Calculated properties

At the HSE12 level, GePt₂Sn (Amm2, no. 38) (remark: doubtful: it includes the strain energy of another functional's geometry) shows a total energy with respect to the Pmmn-ordered phase of 35.53 meV/atom.